{"formula": "Tc2P3", "sg": "C2/m", "case": "(100) surface, 5.1 Å film", "xc": "GGA-PBEsol", "vacuum work function [eV]": 4.88}
{"formula": "Mo3VSe7Te", "sg": "Cm", "case": "sheet, 2 layers", "xc": "DFT-LDA", "remark": "doubtful", "vacuum work function [eV]": 5.57}
{"formula": "Pt2GeSi2", "sg": "P2_1/m, No. 11", "case": "(010) facet, 7.2 Å thick layer", "xc": "GGA-PBEsol", "vacuum work function [eV]": 4.73}
{"formula": "NiCuAl", "sg": "Cmcm, No. 63", "case": "(010) facet, 11.7 Å thick layer", "xc": "DFT-LDA", "vacuum work function [eV]": 4.93}
{"formula": "Na2Cu2CrTe4", "sg": "C2/m", "case": "(010) surface, 5.9 Å film", "xc": "DFT-LDA", "vacuum work function [eV]": 4.31}
{"formula": "FePtPdNi", "sg": "R3m, No. 160", "case": "(11-20) facet, 4.0 Å thick layer", "xc": "GGA-PBEsol", "vacuum work function [eV]": 4.79}
{"formula": "SrMgAgSn2", "sg": "I-4m2, No. 119", "case": "(100) facet, 11.5 Å thick layer", "xc": "BEEF-vdW", "vacuum work function [eV]": 3.87}
{"formula": "V2Ru2Ga", "sg": "Cmcm", "case": "(010) surface, 10.6 Å film", "xc": "r²SCAN", "vacuum work function [eV]": 5.06}